| Crystal | Space group | Case | Functional | Result |
|---|---|---|---|---|
| NbTiO4 (100) surface | #119 | 7.8 Å film | DFT-r2SCAN | ⟨dNN⟩ 1.890 Å; slab thickness d between the centres of the outermost atoms 6.239 Å; shortest interatomic distance d_min 1.807 Å |
| Al2GaNAs2 (100) surface | #44 | 7.6 Å film | DFT-PBE | ⟨dNN⟩ 2.075 Å; slab thickness d between the centres of the outermost atoms 6.496 Å; shortest interatomic distance d_min 1.806 Å |
| NbTa2C3 (001) surface | #71 | 18.9 Å film | DFT-PBEsol | ⟨dNN⟩ 2.187 Å; slab thickness d between the centres of the outermost atoms 17.34 Å; shortest interatomic distance d_min 2.086 Å |
| GaIn5Se6 | #8 | freestanding sheet, 2 layers | r2SCAN+D3(BJ) | ⟨dNN⟩ 2.594 Å; height difference Δz between the highest and lowest atoms 13.84 Å; mean spacing of neighbouring layers 8.414 Å |